Computed values

BaAgAuF6 (C2), +6.75% shear strain between [001] and [010]
functional: LDA
theoretical electronic band gap: 0.17 eV

BeO (P42/mnm), -1% biaxial strain in the (110) plane
functional: HSE06
theoretical electronic band gap: 9.18 eV
experiment: unstrained BeO (P63mc): band gap 10.6 eV

rhombohedral SrNiF6 (R-3m), at a pressure of 16 GPa
functional: HSE06
theoretical electronic band gap: 4.06 eV

orthorhombic GaInNAs (Pmn2_1)
functional: MS1
theoretical electronic band gap: 0.00 eV

rhombohedral LiBiS2 (R-3m), biaxial ε_∥ = +0.75%, (0001) plane
functional: GW (G₀W₀@PBE)
theoretical electronic band gap: 1.94 eV

trigonal SrLaAu2P2 (P-3m1)
functional: vdW-DF2
theoretical electronic band gap: 0.00 eV

triclinic TiBrCl2 (P1)
functional: HSE06+D3(BJ)
theoretical electronic band gap: 2.33 eV

trigonal SnHgS2 (P-3m1)
functional: revTPSS
remark: doubtful: the gap is so narrow that the bands may be crossed or inverted
theoretical electronic band gap: 0.13 eV

orthorhombic HfPbGe2O8 (Pmmm)
functional: evGW0@r2SCAN
theoretical electronic band gap: 1.97 eV

rock-salt strontium sulfide
functional: DD-r2SCANH
theoretical electronic band gap: 4.16 eV
experiment: band gap 4.3 eV (rock salt, indirect)

orthorhombic TaVNi6 (Cmmm), +3% [100] uniaxial strain, lateral dimensions fixed
functional: MN15-L
theoretical electronic band gap: 0.00 eV

monoclinic Ca2AuGa3 (Cm), -2.4% strain applied along the [001] axis
functional: LDA
theoretical electronic band gap: 0.00 eV

rhombohedral Sc2YAl2N5 (R3m), biaxial ε_∥ = +3%, (0001) plane
functional: LDA
remark: doubtful: the gap is so narrow that the bands may be crossed or inverted
theoretical electronic band gap: 0.09 eV

Mg4STe3 (Cm), +1% biaxial strain in the (001) plane
functional: HSE06
theoretical electronic band gap: 2.73 eV

tetragonal TiPtNi2 (P4/mmm)
functional: GGA-PBEsol
theoretical electronic band gap: 0.00 eV

rhombohedral MgLa2SnO6 (R-3), +2.4% [0001] uniaxial strain, lateral dimensions fixed
functional: HISS
theoretical electronic band gap: 7.08 eV